{"formula": "cubic Mn4 Ni3 Pd1", "sg": "Im3̄m, cubic", "xc": "AM05", "remark": "doubtful: it includes the strain energy of another functional's geometry", "formation energy per atom [eV per atom]": 0.07}
{"formula": "marcasite FeS2", "sg": "Pnnm", "case": "+2% biaxial strain in the (001) plane, other dimensions held", "xc": "r2SCAN meta-GGA", "me* [mₑ]": 1.56}
{"formula": "trigonal ordered Mg₂Ge₀.₅Si₀.₅O₄", "sg": "P3m1, trigonal", "xc": "DFT (PBE)", "formation energy per atom [eV per atom]": -2.48}
{"formula": "tetragonal Al2 O6 Sr1 Zr1", "sg": "P4/mmm, tetragonal", "xc": "HSE06+D3(BJ)-ATM", "computed direct band gap [eV]": 3.772}
{"formula": "D019 Ti₃Ga", "case": "+1.5% biaxial strain in the (0001) plane, other dimensions held", "xc": "r2SCAN meta-GGA", "lowest zone-centre optic mode frequency (negative when imaginary) [cm⁻¹]": 138.2}
{"formula": "orthorhombic Hf1 O3 Pb1", "sg": "Amm2, orthorhombic", "xc": "WC", "total-energy difference E − E_Pm3̄m [meV/atom]": -13.74}
{"formula": "orthorhombic ordered Zr₀.₂₅Hf₀.₇₅O₂", "sg": "C222, orthorhombic", "xc": "DFT (PBE)", "me* [mₑ]": 0.65}
{"formula": "cubic Nb", "sg": "Fm3̄m, cubic", "xc": "AM05", "remark": "doubtful: the cell is unstable against strain in DFT", "second-order elastic constant C11 [GPa]": -26.35, "second-order elastic constant C12 [GPa]": 276.9, "second-order elastic constant C44 [GPa]": -63.31}